formula, case, functional, remark, result
the second intermediate in the aqueous cleavage of the Si-N bond of Si(NH2)3-NH2 (a cluster model of silicon nitride) by H3PO4, "3 further explicit waters, etchant at 1 mol/L, associative path; at this point: adduct", B3LYP-D4/C-PCM, -, internuclear distance of the scissile Si–N bond to the leaving group 1.952 Å; length of the new Si-O bond 1.679 Å; bond angle between the newly attached and departing groups 90 degrees
transition state of the gas-phase reaction Zr(N(CH3)2)4 + cyclo[CH2SiH2CH2SiH2] → Zr(CH2SiH2CH2SiH2N(CH3)2)(N(CH3)2)3, singlet path; second reactant: a molecular model of a carbosilane ring of two Si; surface modeled: a low-k organosilicate, ωB97X-D3(BJ), "another of the model's groups binds in the highest saddle, which may lie too low", interatomic distance R(Si-N) of the incipient bond 1.89 Å; Mayer bond order between the bond-forming Si and N atoms 0.73
the reactant complex of the gas-phase reaction Si(CH3)3(NHSi(CH3)3) + Si(NH2)4 → Si(CH3)3(NH2) + Si(CH3)3(NHSi(NH2)3), singlet; second reactant: a molecular model of an amino group; surface modeled: silicon nitride, ωB97X-D3(BJ), -, Si–N bond length (longer bond formed by the reaction) 3.86 Å; Mayer BO of the longer Si-N bond created by the reaction 0.00
first intermediate in the aqueous cleavage of the Si-N bond of Si(NH2)2(OH)-NHSiH3 (a cluster model of silicon nitride) by water (helped by NH4⁺), "3 further explicit waters, etchant at 1 mol/L, associative path; at this point: adduct", B3LYP-D4/C-PCM, -, internuclear distance of the scissile Si–N bond to the leaving group 1.737 Å
the eighth transition state in the aqueous cleavage of the Si-N bond of Si(NH2)2(OH)-NHSiH3 (a cluster model of silicon nitride) by water (helped by H2PO4⁻), "3 further explicit waters, etchant at 1 mol/L, associative path; at this point: Si-N breaks", B3LYP-D4/C-PCM, -, internuclear distance of the scissile Si–N bond to the leaving group 2.508 Å; magnitude of the unstable-mode frequency 134 cm-1
intermediate in the aqueous cleavage of the Si-N bond of Si(NH2)3-N(SiH3)2 (a cluster model of silicon nitride) by HF2⁻, "3 further explicit waters, etchant at 1 mol/L, associative path; at this point: adduct", B3LYP-D4/C-PCM, -, internuclear distance of the scissile Si–N bond to the leaving group 1.777 Å; length of the new Si-F bond 1.723 Å; bond angle between the newly attached and departing groups 96 degrees
third transition state in the aqueous cleavage of the Si-N bond of Si(NH2)3-N(CH3)2 (a cluster model of SiCN) by acid hydrolysis with H3O⁺, "3 further explicit waters, etchant at 1 mol/L, associative path; at this point: Si-N breaks and H transfer", B3LYP-D4/C-PCM, -, internuclear distance of the scissile Si–N bond to the leaving group 2.921 Å; magnitude of the unstable-mode frequency 112 cm-1
fifth transition state in the aqueous cleavage of the Si-N bond of Si(NH2)2F-NHSiH3 (a cluster model of silicon nitride) by H3PO4 with H3O⁺, "3 further explicit waters, etchant at 1 mol/L, its parts already together, associative path; at this point: H transfer", B3LYP-D4/C-PCM, -, internuclear distance of the scissile Si–N bond to the leaving group 1.936 Å; magnitude of the unstable-mode frequency 709 cm-1